Computed values

CsNaLi3Cl5 [Pm] by r2SCAN -> V/N 24.5 Å³ per atom
Rb2BeSiO4 [F-43m] by LDA -> magnetization M 0.00 Bohr magnetons per atom